First-principles data

crystal & symmetry & theory & energy of mixing from SnGe4 and SnSi4 in the C2/m structure [meV/atom] \\
\hline
ordered Sn0.2Si0.4Ge0.4 & No. 8 & DFT-PBEsol & 12.02 \\